Computed values

| compound | space group | system | theory | remark | electron effective mass [mₑ] |
|---|---|---|---|---|---|
| WSe3 | P4/ncc | (001) biaxial strain, ε∥ = -1.5%, ε⊥ = 0 | optB88-vdW | - | 0.33 |
| Sr2PtTeO6 | I4/m | - | DFT-PBE | doubtful: the gap is so narrow that the bands may be inverted | 0.26 |
| TiSnS4 | P3m1 | -0.75% uniaxial strain along [11-20] | PBE+D3(BJ) | doubtful | 0.74 |
| clinoenstatite-type MgGeO3 | - | uniaxial [001] strain of +4.5% | revPBE | - | 0.35 |
| KBiO2 | P4mm | - | PBE+D3(BJ) | - | 0.34 |
| ordered Sn0.25Ge0.25Si0.5O2 | Imm2 | +1.5% axial strain along [010] at fixed cross-section | rSCAN | - | 0.32 |
| 2H-CuGaO2 | - | - | DFT-PBEsol | - | 0.47 |
| hexagonal InGaO3 | P63/mmc | +2% biaxial strain in the (0001) plane, other dimensions held | DFT-PBE | - | 0.18 |